Calculated properties

- rhombohedral RbLi₂YCl₆ (No. 148): PBEsol a-axis lattice constant 6.489 angstrom, c lattice constant 23.37 angstrom
- orthorhombic Sr₂BN₂F (No. 62), Al on the B site (AlB), 12.5% Al doping: HSE06 a-axis lattice constant 9.871 angstrom, lattice constant b 3.914 angstrom, c lattice constant 10.42 angstrom, average distance from the dopant site to its 2 nearest neighbors 1.704 angstrom, volume change per atom 2.043 %
- Mn5Si3-type Y₅Si₃, Sb on the Si site (SbSi), substitution level 1/12: r2SCAN a-axis lattice constant 8.497 angstrom, c lattice constant 6.393 angstrom, average distance from the dopant site to its 11 nearest neighbors 3.278 angstrom, volume change per atom 0.949 %
- BaAg3In4 (P4/mmm): r2SCAN a-axis lattice constant 4.761 angstrom, c lattice constant 9.126 angstrom
- monoclinic CaMgTaN₃ (No. 11): HSE06 a-axis lattice constant 5.868 angstrom, lattice constant b 3.127 angstrom, c lattice constant 7.790 angstrom, calculated density 6.679 g/cm3, average nearest-neighbor distance 2.104 angstrom, ∠(a, c) of the conventional cell 91.81 degrees
- trigonal Ca₃AuIn₃Ge₂ (No. 157): r2SCAN a-axis lattice constant 7.373 angstrom, c lattice constant 4.495 angstrom
- tetragonal Ni₇GeSb₂P₂ (No. 139), In on the Ge site (InGe), substitution level 1/4: r2SCAN a-axis lattice constant 3.581 angstrom, c lattice constant 27.33 angstrom, average distance from the dopant site to its 12 nearest neighbors 2.605 angstrom, volume change per atom 1.020 %
- orthorhombic ordered Mg₀.₇₅Hg₀.₂₅S (No. 31), Bi on the Mg site (BiMg) (site 2 of 2), substitution level 1/12: r2SCAN a-axis lattice constant 8.173 angstrom, lattice constant b 7.093 angstrom, c lattice constant 6.649 angstrom, average distance from the dopant site to its 4 nearest neighbors 2.836 angstrom, volume change per atom 2.696 %